First-principles data

1. amorphous InGaZnO4 (a-InGaZnO4), O atom (bonded to 2 In, 1 Ga and 1 Zn; 2.98 Å from the defect) at interstitial H (charge -1; as H on metal; nearest metals Zn at 1.7 Å, In at 2.1 Å, Zn at 2.9 Å, Ga at 3.0 Å and In at 3.2 Å): r2SCAN (remark: not checked against measurements; a learned potential made the glass; usually not the lowest form at this charge; includes a lasting rearrangement of the glass; without the cell's charged background, about 0.2 eV higher per unit of positive charge; with the core hole its sign may differ) initial-state contribution to the O 1s binding energy shift from the average over O atoms in the defect-free film 0.12 eV, defect-induced initial-state shift in the O 1s binding energy of the same atom 0.09 eV